{"compound": "amorphous HfO2 with 6.7 OH per nm²", "system": "reaction Hf(NO3)4 → Hf(NO3)3* + NO3* at a full inhibitor layer of acetic acid (bound by AcOH + OH* → C2H3O2* + H2O; 6.7 per nm²), less one molecule per cell,, 1.19 nm² cell", "method": "ωB97M-V//r2SCAN+rVV10", "remark": "not checked against measurements; an unconfirmed saddle; one patch of a glass that a learned potential made", "apparent barrier (transition state vs. separated reactants) [eV]": -0.25, "activation barrier relative to the adsorbed state [eV]": 1.45, "ETS(inhibited) − ETS(uninhibited), each at its best site [eV]": 2.13}
{"compound": "bare (0001) face of ruthenium", "system": "reaction [C4H6O2]H* + RuO4 → [C4H6O2]ORuO2(OH)* at a full inhibitor layer of butanoic acid (bound by nPrCOOH → C4H7O2* + ½ H2; 6.3 per nm²), less one molecule per cell,, 1.57 nm² cell, gas at 10 Pa", "method": "transition-state theory on rev-vdW-DF2//r2SCAN+rVV10", "remark": "not checked against measurements; an unconfirmed saddle; the adsorbed precursor is ionized, so this holds only at about one per cell; with estimated vibrations", "log10 of net reaction events per site per second at 150 °C, disregarding competing reactions": -9.0, "log10 of net reaction events per site per second at 250 °C, disregarding competing reactions": -7.4, "log10 of net reaction events per site per second at 350 °C, disregarding competing reactions": -6.5}
{"compound": "dried a-SiO2 substrate with strained Si exposed at the surface and free OH at 1.4 groups/nm²", "system": "reaction O-H* + Hf(MeCp)2Me(OMe) → O-Hf(MeCp)2Me* + MeOH (Hf(MeCp)2Me(OMe) = methoxo(methyl)bis(methylcyclopentadienyl)hafnium), 1.45 nm² cell, gas at 10 Pa", "method": "transition-state theory on rev-vdW-DF2//r2SCAN+rVV10", "remark": "this method missed its lab check on sticking probabilities; one patch of a glass that a learned potential made; the slab has a lower form; with estimated vibrations", "log10 of the forward rate constant from the adsorbed state (s⁻¹) at 250 °C": 1.3}
{"compound": "bare (110) face of tungsten", "system": "reaction MoCl5 → MoCl5* (between the inhibitors) at a full inhibitor layer of pinacolborane (bound by HBpin → BC6H12O2* + ½ H2; 2.7 per nm²), 1.48 nm² cell", "method": "rev-vdW-DF2//r2SCAN+rVV10", "remark": "not checked against measurements; the adsorbed precursor is ionized, so this holds only at about one per cell; the inhibitors move aside, over an unknown barrier; the top may be a constrained point on the way into the layer", "activation barrier relative to the adsorbed state [eV]": 1.26}
{"compound": "TiN (100), bare", "system": "tricarbonyl(trimethylenemethane)ruthenium adsorbed on a full inhibitor layer of pinacolborane (bound by HBpin → HBpin*; 2.2 per nm²), 1.78 nm² cell", "method": "rev-vdW-DF2//r2SCAN+rVV10", "remark": "not checked against measurements", "ΔE_ads for the molecularly adsorbed state (negative = stable) [eV]": -0.33}
{"compound": "bare NiSi(010), in the setting Pnma, whose b is the shortest axis", "system": "Mo(CO)6 adsorbed, 1.13 nm² cell", "method": "transition-state theory on rev-vdW-DF2//r2SCAN+rVV10", "remark": "not checked against measurements; the slab has a lower form", "Arrhenius activation energy for molecular desorption (250 °C) [eV]": 1.03, "log10 of the first-order rate constant for molecular desorption in s⁻¹ at 150 °C": 7.0, "log10 of the first-order rate constant for molecular desorption in s⁻¹ at 250 °C": 9.4, "log10 of the first-order rate constant for molecular desorption in s⁻¹ at 350 °C": 10.9, "log10 of the first-order rate constant for molecular desorption in s⁻¹ at 450 °C": 12.0}
{"compound": "bare W-terminated WC(0001)", "system": "MoCl5 adsorbed on a full inhibitor layer of (dimethylamino)trimethylsilane (bound by SiMe3(NMe2) → SiC4H12N* + CH3*; 1.1 per nm²), 0.88 nm² cell", "method": "optB88-vdW//r2SCAN+rVV10", "remark": "not checked against measurements", "ΔE_ads for the molecularly adsorbed state (negative = stable) [eV]": -3.58}
{"compound": "bare cubic TaN(100), distorted", "system": "full inhibitor layer of bis(dimethylamino)dimethylsilane (bound by SiMe2(NMe2)2 → SiC4H12N* + C2H6N*), 1.54 nm² cell, 1.3 molecules per nm²", "method": "rev-vdW-DF2//r2SCAN+rVV10", "remark": "r2SCAN+rVV10 missed its lab check on layers' densities and losses; its electronic state is in doubt", "average energy change of the reaction per molecule [eV]": -2.13}
{"compound": "a-Al2O3 with an OH site density of 7.2 sites/nm²", "system": "reaction O-H* + MoF6 → O-MoF5* + HF at a full inhibitor layer of acetic acid (bound by AcOH + OH* → C2H3O2* + H2O; 5.4 per nm²), 1.11 nm² cell, gas at 10 Pa", "method": "transition-state theory on HSE06-D3(BJ)//r2SCAN+rVV10", "remark": "not checked against measurements; from a constrained structure, not a true saddle; one patch of a glass that a learned potential made; the constraint may raise the top; the inhibitors move aside, over an unknown barrier; the reference layer relaxed to a lower form; the slab has a lower form; the true top may be higher; with estimated vibrations", "log10 of net reaction events per site per second at 250 °C, disregarding competing reactions": -27.8, "log10 of net reaction events per site per second at 400 °C, disregarding competing reactions": -21.8, "log10 of net reaction events per site per second at 550 °C, disregarding competing reactions": -17.9}
{"compound": "β-Si3N4(0001) with 6.0 OH and 6.0 NH per nm², carrying the product of O-H* + Mo(PhEt)2 → O-Mo(PhEt)(PhEt·H)*", "system": "reaction Mo(PhEt)(PhEt·H)* + H2 → MoH(PhEt)* + PhEt·H2, 1.50 nm² cell", "method": "r2SCAN+rVV10", "remark": "the reference surface relaxed to a lower form; the slab has a lower form; the surface rearranged as it relaxed", "H–C separation at the saddle point for the bond that forms [angstrom]": 1.53, "Mo–H separation at the saddle point for the bond that forms [angstrom]": 1.68, "H-H separation in the transition state, bond broken in the reaction [angstrom]": 1.93, "Mo–C separation at the saddle point for the bond that breaks [angstrom]": 2.26, "lower bound on the magnitude of the imaginary vibrational frequency at the transition state [1/cm]": 626, "ZPE contribution to the energy of the transition state measured from the separated reactants [eV]": 0.07}
{"compound": "clean TiSi2(001) with the C54 structure", "system": "MoO2Cl2 adsorbed on a full inhibitor layer of bis(dimethylamino)dimethylsilane (bound by SiMe2(NMe2)2 → SiC4H12N* + C2H6N*; 1.3 per nm²), less one molecule per cell,, 1.57 nm² cell", "method": "r2SCAN+rVV10", "remark": "not checked against measurements; the slab has a lower form", "ΔE_ads for the molecularly adsorbed state (negative = stable) [eV]": -5.18}
{"compound": "Mo(110)-(2×1)-O (0.5 ML, threefold hollow sites)", "system": "tricarbonyl(trimethylenemethane)ruthenium adsorbed on a full inhibitor layer of aniline (bound by aniline → C6H6N* + ½ H2; 3.9 per nm²), 1.82 nm² cell", "method": "transition-state theory on optB88-vdW//r2SCAN+rVV10", "remark": "not checked against measurements; with estimated vibrations", "log10 of the first-order rate constant for molecular desorption in s⁻¹ at 150 °C": 12.0}